{"compound": "Si(110):H with one H on every atop site", "system": "gain peak (mostly the Si-H stretch of SiH bonded to three Si) in the infrared difference spectrum (after less before, reacting groups only, field normal to the surface, 20 cm-1 line width) of the step Si-H* + MoO2Cl2 → Si-MoO2Cl* + HCl, 1.3 nm² cell", "method": "r²SCAN+rVV10", "remark": "not checked against measurements; this method's intensities are noisy on Si and Ge, and weak ones by twofold or more; the product may have lower forms", "infrared intensity per cell of a single line as high as the gain peak [km/mol]": 8.5}